According to r2SCAN meta-GGA, AsCo2InO6 in R3 has a magnetic moment per atom of 0.0 Bohr magnetons per atom.
According to PW91, LuScMn2O6 in P-3m1 has a magnetic moment per atom of 0.8 Bohr magnetons per atom.